Calculated properties

According to r2SCAN, Mn at the Σ19 (331) symmetric tilt boundary about the [1-10] axis in fcc Cu (Cu-site substitution, d = 3.3 Å from the GB plane, GB area per solute 1.11 nm²) (remark: this method missed its lab check) has a segregation energy from substitutional solution in bulk copper (negative when the solute is bound) of -0.02 eV.
At the PBEsol level, Cl at the coincidence interface of Cu(111) with Ti-terminated TiN(111) (one solute atom per 0.66 nm², matched at 4:3 surface cells, rotated by 30°, TiN strained by -2.4% and -2.4%) (remark: not checked against measurements; an idealized interface, with no sites tried inside the TiN) shows a segregation energy at the most stable site, relative to a substitutional site in bulk Cu (negative = favorable segregation) of -1.09 eV.